DFT results

one-shot HSE06 on r²SCAN+rVV10 orbitals and geometries gives a free-standing (011) film of 12 cation layers cut from polar orthorhombic (Pca21) ZrO2 (polar axis c, with 3 H2O taken up on each face and 1 × (H⁺ taken off on the positive face and H⁺ added on the negative face) per 38 Å² cell) (remark: not checked against measurements; some molecules are loosely bound and turn easily; sensitive to the arrangement of H; the k-mesh can miss a band edge) an EA (positive polar face) of 1.20 eV and an Eea (negatively polarised face) of 1.77 eV.